First-principles data

WSi2N4/SnS vdW heterojunction | r²SCAN+rVV10 with HSE06 band edges (remark: this method failed a lab check: barrier for holes) | valence band step from the top layer to the bottom layer 0.699 eV
In2Se3-tet/CdI2 vdW heterojunction | r²SCAN+rVV10 with HSE06 band edges (remark: this method failed a lab check: barrier for holes) | valence band step from the top layer to the bottom layer -1.17 eV
InOBr/WSSe vdW heterojunction | r²SCAN+rVV10 with HSE06 band edges (remark: this method failed a lab check: barrier for holes) | valence band step from the top layer to the bottom layer 2.71 eV
MoSeS/SnSe2 vdW heterojunction | r²SCAN+rVV10 with HSE06 band edges (remark: this method failed a lab check: barrier for holes) | valence band step from the top layer to the bottom layer -0.227 eV
WSSe/MoSSe vdW heterojunction | r²SCAN+rVV10 with HSE06 band edges (remark: this method failed a lab check: barrier for holes) | valence band step from the top layer to the bottom layer -0.355 eV
HgI2 on Cu2WS4 | r²SCAN+rVV10 with HSE06 band edges (remark: this method failed a lab check: barrier for holes) | valence band step from the top layer to the bottom layer 0.115 eV
MgI2/PtSTe vdW heterojunction | r²SCAN+rVV10 with HSE06 band edges (remark: this method failed a lab check: barrier for holes) | valence band step from the top layer to the bottom layer 1.84 eV
PtTeS/HfSe2 vdW heterojunction | r²SCAN+rVV10 with HSE06 band edges (remark: this method failed a lab check: barrier for holes) | valence band step from the top layer to the bottom layer 0.541 eV